First-principles data

According to r2SCAN meta-GGA, an H atom (neighbours Ga at 1.52 Å (which has 3 O); nearest O at 2.62 and 2.70 Å) at an O vacancy holding one H (charge 0; as H on metal; the missing O was bonded to 3 Ga; nearest metals Ga at 1.5 Å, Ga at 2.9 Å, Ga at 3.1 Å, Ga at 3.2 Å and Ga at 3.3 Å) in amorphous oxide of Ga and Zn in the atomic ratio 5:1 (remark: a learned potential made the glass; this form is never the stable one in HSE06) has a net s spin on the atom (in its PAW sphere) of 0.000 electrons.